Crystal & Space group & Theory & Result \\
\hline
intermetallic Mn₂Rh₃Zn & Cmmm, #65 & r²SCAN & atomic volume 13.7 Å³ per atom \\
gold indium antimonide Au₂InSb & P6̄m2, #187 & r²SCAN & D(EF) 0.32 per eV per atom \\
intermetallic TaNb₃Mo & Cm, #8 & r²SCAN & DOS at EF with SOC 1.08 per eV per atom \\
strontium calcium platinum oxide Sr₃CaPtO₆ & R3̄c, #167 & r²SCAN & shortest Pt–O bond length 2.05 Å; shortest Ca–O bond length 2.34 Å; shortest Sr–O bond length 2.54 Å \\
intermetallic SrZn₂Ga₂ & I4/mmm, #139 & r²SCAN & main component Vzz of the EFG tensor at Sr 2.58 ×10²¹ V/m²; ηQ(Sr) 0.00; Sr quadrupolar coupling magnitude 19.0 MHz; highest zero-field quadrupole resonance frequency of the Sr nuclei 3.17 MHz; main component Vzz of the EFG tensor at Zn -1.47 ×10²¹ V/m²; ηQ(Zn) 0.00 \\
rubidium actinium plutonium sulfide Rb₃AcPu₂S₆ & C2/m, #12 & r2SCAN+rVV10 & Pu 5f electron count per atom (filled states) 5.3; VBM-referenced center of mass of the occupied Pu 5f partial DOS -0.67 eV; S 3p electron count per atom (filled states) 4.8; VBM-referenced center of mass of the occupied S 3p partial DOS -2.62 eV \\
TaNb₂Se₄S₂ & Cm, #8 & r2SCAN+rVV10 & shortest Ta–S bond length 2.48 Å; shortest Nb–Se bond length 2.59 Å \\
intermetallic PdAg₄Zn₁₅ & P4/mmm, #123 & r²SCAN & Pd 4d electron count per atom (filled states) 9.6; mean energy of the filled palladium 4d states measured from the Fermi level -3.64 eV; Ag 4d electron count per atom (filled states) 9.8; mean energy of the filled silver 4d states measured from the Fermi level -5.86 eV; Zn 3d electron count per atom (filled states) 10; mean energy of the filled zinc 3d states measured from the Fermi level -8.02 eV \\